{"compound": "wurtzite AlN", "space_group": "P63mc", "system": "Sr on Al's site, charge +1, spin 1, about Cs symmetry, nucleus: Sr with 5 N at 2.28 to 2.90 Å, part of the defect, 2.3 Å from the atom with the most spin", "method": "HSE", "remark": "the isotropic part lacks core polarization", "⁸⁷Sr A-tensor principal component with the smallest absolute value [MHz]": -14.3, "strontium-87 hyperfine tensor eigenvalue with the middle absolute value [MHz]": -26.4, "largest-magnitude principal value of the ⁸⁷Sr hyperfine tensor [MHz]": -38.9}